Calculated properties

With ωB97M-V/SMD//B3LYP-D4, we obtain for the breaking of the silicon-silicon bond in SiH(SiH₃)₂-SiH₃ (a molecular model of silicon) by the HF₂⁻ ion in water (6 further explicit waters, etchant at 1 mol/L, an alternative to the lowest path found, associative path) (remark: this method missed its lab check) a Gibbs energy of activation at 25 °C taken as the largest increase from the reactants or any preceding minimum of 135.1 kJ mol⁻¹. Calculations on Ti_i in CDO (SiCOH), CH3/Si = 2/3 (Fermi level at mid-gap) with DD-PBE0 on r2SCAN geometries (remark: not checked against measurements; the glass is a bond-switching model; a higher charge may be more stable) yield a lowest-energy charge state of 2 e. With transition-state theory on RPBE//r2SCAN+rVV10, we obtain for the etch step NF3(g) → F (on 2 Zr) + NF2 (near the surface, with no covalent bond to it) (NF3 breaking its N-F bond) on clean (001) facet of m-ZrO₂ (1.07 nm² cell) (remark: not checked against measurements; the surface is metastable, as it has a lower form) a base-10 logarithm of the forward rate per unoccupied site in s⁻¹, from the gas at 1 Torr, 25 °C of -6.1, a base-10 logarithm of the forward rate per unoccupied site in s⁻¹, from the gas at 1 Torr, 250 °C of -2.6 and a base-10 logarithm of the forward rate per unoccupied site in s⁻¹, from the gas at 1 Torr, 600 °C of -0.5. With DD-PBE0 on HSE06 geometries, we obtain for a S–O defect pair (S_{N}–O_{N}) in boron nitride (BN) (F4̄3m) (charge +1, spin 1/2, about Cs symmetry, nucleus: N with 4 B at 1.53 to 1.58 Å, 4.0 Å from the atom with the most spin) (remark: this charge is never the stable one) a ¹⁴N isotropic hyperfine coupling constant of 11.4 MHz, an axial part b of the ¹⁴N hyperfine interaction (A∥ = a_iso + 2b) of 0.56 MHz and an integrated spin magnetization in the atom's Voronoi volume of 0.013 electrons. With r2SCAN ΔSCF on r2SCAN+rVV10 geometries, we obtain for a C atom (bonded to 3 H and C) of intact adsorbed (1,5-cyclooctadiene)(ethylcyclopentadienyl)iridium on Ir(111)-(2×2) with 0.25 ML of O in fcc sites (coverage 0.98 per nm²) (remark: not checked against measurements; the hole is probably overscreened in this small cell) a core-level C 1s binding-energy shift (relative to C bonded to 3 H and C in gaseous Ir(EtCp)(cod), after adding the adsorbate-free surface's work function) of 0.29 eV and a final-state (screening) part of the C 1s shift (relative to C bonded to 3 H and C in gaseous Ir(EtCp)(cod), after adding the adsorbate-free surface's work function) of -1.34 eV. Calculations on the band of the C-O stretch of O bonded to C and Ru (the higher in wavenumber of 2 such; one mode per cell) at the reacting site after the step W(CO)6 → W(CO)5* + CO* on bare Ru(0001) (1.0 nm² cell) with r2SCAN+rVV10 (remark: the product may have lower forms) yield a mean bond length ⟨r⟩ of the stretching bonds of 1.220 angstrom and a Cartesian force constant of the bonded pair projected onto the bond axis of 57.1 eV/Å². Calculations on Ir migration by the interstitial mechanism in TaC (Fm-3m) with PBEsol on r2SCAN geometries (remark: not checked against measurements) yield a migration barrier in all three dimensions of 2.02 eV, a highest saddle-point energy along the Ir diffusion path relative to bulk Ir of 11.24 eV, a true interstitial energy above the ground-state configuration on a host lattice site of 0.53 eV and a diffusion barrier between interstitial sites, excluding paths that rest on a host atom's site of 1.49 eV. Calculations on gaseous Ga(tBu) (name: (tert-butyl)gallium) with binary-encounter-Bethe (BEB) theory on G0W0 levels//ωB97X-D3(BJ) (remark: not checked against measurements) yield an electron-impact total ionization cross section (TICS) at 50 eV of 15.3 Å², an electron-impact total ionization cross section (TICS) at 70 eV of 15.9 Å², an electron-impact total ionization cross section (TICS) at 100 eV of 15.3 Å², an electron-impact total ionization cross section (TICS) at 200 eV of 12.0 Å², an electron-impact total ionization cross section (TICS) at 500 eV of 7.19 Å² and an electron-impact total ionization cross section (TICS) at 1000 eV of 4.44 Å². Calculations on interstitial N in RuO2 (P42/mnm) (most stable site, N takes a site of O and pushes that atom out, N next to 1 O, host O displaced off the lattice sites) with r2SCAN (remark: run without spin, though r2SCAN would give the crystal moments) yield a closest N-O contact of 1.30 angstrom and an off-center displacement of N from the vacancy at the nearest ideal O site of 0.33 angstrom. Calculations on an O atom (bonded to N) of intact adsorbed Co(CO)3(NO) on clean Rh(111) surface (coverage 1.01 per nm²) with r2SCAN on r2SCAN+rVV10 geometries (remark: at best metastable, as a reacted form is lower) yield a ground-state partial charge on O from Bader analysis of -0.47 e. Calculations on a Cl atom (in Cl4Ta; bonded to Ta; one of 2 alike) of reacted TaCl5 (split into Cl4Ta (on F, O and Zn) and Cl (on Zn)) on wurtzite ZnO(101̄0) bearing 11.9 F per nm² after fluorination (coverage 0.75 per nm²) with r2SCAN on r2SCAN+rVV10 geometries (remark: the surface is metastable, as it has a lower form; other products may be lower) yield a ground-state partial charge on Cl from Bader analysis of -0.47 e, a Bader charge on Cl in the core-hole state, including the charge of the hole of 0.13 e, a Bader electrons gained by the adsorbate upon core-hole creation (overestimates the charge transfer) of 0.34 and a range of initial-state Cl 2p3/2 core-level shifts among like atoms (max − min) of 0.28 eV. With HSE06, we obtain for Se site substituted by CH in free-standing 2D 1T-ZrSe₂ (remark: depends on the cell's size; one charge is never the lowest in HSE06 (negative U); such values missed their lab check) an ε(+/0) − E_v of 0.33 eV, an E_c − ε(+/0) of 0.88 eV and an ε(+1/0) vs. vacuum of -5.85 eV. With LAK on r2SCAN geometries, we obtain for an O atom (bonded to 4 In; 3.44 Å from the defect) at an O vacancy (charge 0; the missing O was bonded to 2 In and 1 Ga; nearest metals In at 1.7 Å, Ga at 1.8 Å, In at 2.6 Å, Zn at 3.7 Å and Ga at 3.8 Å) in amorphous InGaZnO_x (In/Ga/Zn molar ratio 10/1/1) (remark: such values missed their lab check; a learned potential made the glass; the sign means little, as η is near 1) a ¹⁷O NMR quadrupolar coupling parameter C_Q of 2.46 MHz. Calculations on intact Si–O bond near the amorphous HfO₂/amorphous SiO₂ interface (1.3 Å into the amorphous SiO2 from interface 1, total charge 0, reaction: among the atoms of Si-O + HCl, a step that breaks Cl-H and forms O-H and Si-Cl) with RPBE (remark: one path at one site in one model; not checked against measurements) yield a reaction energy of 2.36 eV. Calculations on the reaction CH₂C(C)CH₂* → CH₂C(C)CH* + H* on Al-terminated D023-ZrAl₃(110) with harmonic transition-state theory on r2SCAN+rVV10//rev-vdW-DF2 (remark: the same calculation in rev-vdW-DF2 missed its lab check on barriers) yield a log10(k_1/s⁻¹), forward step, T = 200 °C of -0.7, a log10(k_1/s⁻¹), forward step, T = 300 °C of 1.7, a log10(k_1/s⁻¹), forward step, T = 400 °C of 3.4 and a log10(k_rev/s⁻¹) at 300 °C, per site at unit coverages of 1.3. Calculations on the gas-phase silylation TaCp(CO)4 + SiH4 → Ta(SiH3)(CO)4 + CpH with ωB97X-D3(BJ) yield a distance between the newly bonded H and C atoms in the second product of 1.11 angstrom and a MBO of the newly formed H–C bond in product 2 of 0.92. Calculations on Hf(NH)F* → HfNF* + H* on Hf/N-terminated HfN(100) with r2SCAN+rVV10//rev-vdW-DF2 (remark: the same calculation in rev-vdW-DF2 missed its lab check; the barrier may be too low, as DFT didn't follow the whole path) yield a barrier height from the adsorbed reactant to the transition state of 1.20 eV. Calculations on Cu on Si's site in zinc-blende SiGe (F-43m) (an ordered alloy, net spin 0 μB at charge -1 and 1 μB at charge -2) with r2SCAN (remark: the spin is unsure; this method missed its lab check) yield an ε(-/2-) − E_v of 0.56 eV and an E_c − ε(-/2-) of 0.22 eV. Calculations on the third intermediate in the aqueous cleavage of the Si-N bond of SiF3-N(CH3)2 (a cluster model of SiCN) by HF (3 further explicit waters, etchant at 1 mol/L, associative path; at this point: adduct) with B3LYP-D4/C-PCM yield a length of the Si–N bond to the leaving group of 1.979 angstrom, a length of the new Si-O bond of 1.883 angstrom and an angle subtended at the central atom by the added group and the leaving group of 85 deg. Calculations on a C atom (in a molecule with no bond to the surface; bonded to 3 H and C; one of 4 alike) of intact adsorbed Pd(acac)2 on (101) surface of α-cristobalite SiO₂ with a single-silanol density of 4.9 nm⁻² (coverage 0.61 per nm²) with HSE06 ΔSCF on r2SCAN+rVV10 geometries (remark: its lab check passed, but had no case like this) yield a C 1s BE (vs. E_vac of the adsorbate-free surface, one-point calibration to experiment) of 290.76 eV. With HSE06, we obtain for an O vacancy filled by one H in amorphous In-Ga-Zn oxide, In:Ga:Zn atomic ratio 5:1:6 (mean over 6 sites with 2 In + 2 Zn around the site) (remark: a learned potential made the glass; not checked against measurements; in r2SCAN it would probably ionise first at some sites) a minimum one-step migration barrier of H from a metal cation to a lattice oxygen, giving OH, in the +1 charge state of 0.87 eV. Calculations on an unsupported (101) nanosheet comprising 6 cationic layers of t-Hf₀.₅Zr₀.₅O₂ (P42/nmc) (indexed on a 3.6 × 3.6 × 5.2 Å cell, Hf and Zr in alternate planes, with 2 H2O taken up on each face, doped with 1 Si for Hf per 45 Å² cell, dopants in the outermost cation layer at the face with the higher vacuum level before doping) with r2SCAN+rVV10 (remark: not checked against measurements; sensitive to the arrangement of H) yield an average bond-vector distortion on doping, cation layer 1 counted from the higher-vacuum-level face of the undoped film of 0.31 angstrom, an average bond-vector distortion on doping, cation layer 2 counted from the higher-vacuum-level face of the undoped film of 0.16 angstrom, an average bond-vector distortion on doping, cation layer 3 counted from the higher-vacuum-level face of the undoped film of 0.05 angstrom, an average bond-vector distortion on doping, cation layer 4 counted from the higher-vacuum-level face of the undoped film of 0.02 angstrom, an average bond-vector distortion on doping, cation layer 5 counted from the higher-vacuum-level face of the undoped film of 0.01 angstrom and an average bond-vector distortion on doping, cation layer 6 counted from the higher-vacuum-level face of the undoped film of 0.02 angstrom. With r2SCAN, we obtain for an Ir-for-B substitution (Ir_{B}) in zirconium diboride (ZrB₂) (P6/mmm) (rich limits set by the pure elements or spontaneous vacancies, ignoring other compounds) (remark: not checked against measurements; may not be converged with the cell's size) a heat of solution of bulk iridium at the Zr-rich limit of 2.76 eV and a heat of solution of bulk iridium at the B-rich limit of 4.36 eV. Calculations on vacancy-mediated Pt diffusion on the Ta sublattice in θ-tantalum nitride (path: the lowest for long-range travel within one plane) with r2SCAN (remark: not checked against measurements) yield a migration energy barrier of 3.37 eV, a migration volume ΔV_m = ∂E_m/∂P of 2.8 Å^3, a ∂E_m/∂ε_biax in the (001) plane, tensile strain positive of -163 meV/%, a smallest signed change in migration barrier per unit tensile strain over all orientations, uniaxial stress along [100] of -95 meV/% and a maximum strain derivative of the migration barrier over orientations, uniaxial stress along [100] (tensile strain positive) of 18 meV/%. Calculations on a surface Si atom (bonded to H and 2 Si, and to O of the adsorbate; 0.2 Å above the adsorbate-free surface's top heavy atom; one of 2 alike) beside reacted N2O (split into N2 (with no bond to the surface) and O (on Si)) on Si(110), with one H on each top Si atom (coverage 0.80 per nm²) with r2SCAN+rVV10 (remark: other products may be lower) yield a Si–H bond length of 1.49 angstrom, a d_min(Si–Si) of 2.31 angstrom, a length of the longest silicon–silicon bond of 2.37 angstrom and a bond length between surface Si and adsorbate O of 1.64 angstrom. Calculations on an ordered monolayer of the thiol C12H26S (R-SH → RS* + ½ H2, R = dodecyl) on bare Cu(110) (3.72 molecules per nm², 1 per cell) with r2SCAN+rVV10 on rev-vdW-DF2 geometries (remark: not checked against measurements) yield a WF of the uncoated surface of 4.55 eV. With transition-state theory on HSE06//r2SCAN+rVV10 with r2SCAN+rVV10's prefactor, we obtain for an Ag adatom on bare MgO(100) (remark: the same calculation in r2SCAN+rVV10 missed its lab check on barriers) a hopping rate per path in the easiest direction at 25 °C of 2.9e+09 s⁻¹, a hopping rate per path in the easiest direction at 100 °C of 8.4e+09 s⁻¹ and a hopping rate per path in the easiest direction at 250 °C of 2.9e+10 s⁻¹. Calculations on an Ir-for-Hf substitution (Ir_{Hf}) in monoclinic hafnium oxide (P2₁/c) (charge -2, spin 1/2, about C1 symmetry, nucleus: O with 3 Hf at 2.04 to 2.13 Å, 3.03 Å from the atom with the most spin) with r2SCAN on HSE06 geometries (remark: this charge is never the stable one) yield an integrated spin magnetization in the atom's Voronoi volume of 0.010 electrons. With r2SCAN, we obtain for an O atom (bonded to 3 Ga; 3.04 Å from the defect) at an O vacancy (charge 0; the missing O was bonded to 3 Ga; nearest metals Ga at 1.4 Å, Ga at 1.7 Å, Ga at 2.3 Å, Ga at 3.0 Å and Ga at 3.6 Å) in Ga₂O₃ in the amorphous state (remark: such values missed their lab check; a learned potential made the glass) a ¹⁷O NMR quadrupolar coupling parameter C_Q of 6.13 MHz and an asymmetry η_Q of the quadrupole coupling tensor of 0.45. Calculations on restructured fluorinated hexagonal La₂O₃(0001) bearing F, with 2.5 O per nm² each replaced by 2 F (1.20 nm² cell) with r2SCAN+rVV10 (remark: a rebuilt layer, which a real surface needn't reach) yield an energy of the highest occupied electronic state in the slab's upper half, with the vacuum level at zero of -6.61 eV and a local LUMO energy in the slab's upper half (vacuum level as zero) of -1.28 eV. Calculations on randomly distributed substitutional Ni on Ti sites in titanium disilicide (TiSi₂) (Fddd) (2.9 per 100 lattice sites, or 9% of the Ti sites, atoms at rest, averaged over directions) with PBEsol + Kubo-Greenwood yield an electrical resistivity in the T → 0 limit of 113 micro-ohm cm and a concentration-normalised residual resistivity of the defects of 40 μΩ cm per % of sites. Calculations on the third intermediate in the aqueous cleavage of the Si-N bond of SiF3-NHSiH3 (a cluster model of silicon nitride) by acid hydrolysis with H3O⁺ (6 further explicit waters, etchant at 1 mol/L, associative path; at this point: adduct) with B3LYP-D4/C-PCM yield a length of the Si–N bond to the leaving group of 1.942 angstrom, a length of the new Si-O bond of 1.642 angstrom and an angle subtended at the central atom by the added group and the leaving group of 88 deg.